{"formula": "crystalline SiO2 in the α-cristobalite form, (101) face, with 4.9 F atoms/nm²", "case": "ligand transfer F* + SiCl3(CH3) → Cl* + SiFCl2(CH3), which hands Cl to a top Si atom (originally bonded to 3 O and 1 F), 1.63 nm² cell", "xc": "ωB97M-V//r2SCAN+rVV10", "remark": "not checked against measurements", "adsorption energy of the reactant in the initial state, negative when bound [eV]": -0.40, "E_rxn, isolated reactants to isolated products [eV]": 0.00, "ΔE from separated reactants to adsorbed products, prior to desorption [eV]": -0.30, "energy change on desorption of the gaseous product [eV]": 0.30}
{"formula": "Cl-passivated Si(001)-2×1", "case": "reaction BH3(g) + Cl* → BH2* + HCl(g) (exchange with a surface group; the two bonds swap partners) at a surface Si atom, 2.36 nm² cell", "xc": "HSE06-D3(BJ)//r2SCAN+rVV10 with a ωB97M-V cluster correction", "remark": "not checked against measurements", "pre-reaction adsorption energy (negative = energetically favorable) [eV]": -0.19, "E(separated products) − E(separated reactants) [eV]": 0.79, "reaction energy ΔEr before product desorption, referenced to the separated reactants [eV]": 0.42, "energy required to desorb the gaseous product [eV]": 0.37}